Computed values

S replacing Si at the coincidence heterointerface of the tetragonal polymorph of MoSi₂, (110) face, and the Ti-terminated (111) face of TiN, areal solute density 1/0.71 nm⁻², commensurate 4:9 surface cells, θ = 0.1°, ε(TiN) = 0.9%, 0.6%
functional: r²SCAN
remark: not checked against measurements; an idealized interface, with no sites tried inside the TiN; the conductor would break within itself first
bulk-to-free-surface segregation energy of a substitutional solute, bulk MoSi₂ to MoSi₂ fracture surface (negative ⇒ segregation favoured): -2.57 eV

Mo substituting for Si at the coincidence interface of tetragonal MoSi2(110) with Ti(0001), one antisite atom per 0.71 nm², matched at 4:9 surface cells, rotated by 0.1°, Ti strained by 2.8% and 2.5%
functional: r²SCAN
remark: not checked against measurements; an idealized interface, with no sites tried inside the Ti; a lower, rearranged form isn't counted; the conductor would break within itself first
free-surface segregation energy from a substitutional site in bulk MoSi2 (negative if bound) (antisite atom on the Ti fracture surface): -0.51 eV

Cu substituting for Si at the coincidence interface of tetragonal MoSi₂(110) with Si-terminated 3C-SiC(111), areal solute density 1/0.71 nm⁻², commensurate 4:9 surface cells, θ = 0.1°, ε(SiC) = -2%, -2.3%
functional: r²SCAN
remark: not checked against measurements; an idealized interface, with no sites tried inside the SiC
bulk-to-free-surface segregation energy of a substitutional solute, bulk MoSi₂ to MoSi₂ fracture surface (negative ⇒ segregation favoured): -0.84 eV

S in place of Si at the CSL interface of tetragonal MoSi₂(110) with β-Si₃N₄(0001), areal solute density 1/0.53 nm⁻², commensurate 3:1 surface cells, θ = 29.9°, ε(Si₃N₄) = 3.1%, 2.8%
functional: r²SCAN
remark: not checked against measurements; an idealized interface, with no sites tried inside the Si3N4; the fracture surfaces are metastable
bulk-to-free-surface segregation energy of a substitutional solute, bulk MoSi₂ to MoSi₂ fracture surface (negative ⇒ segregation favoured): -1.62 eV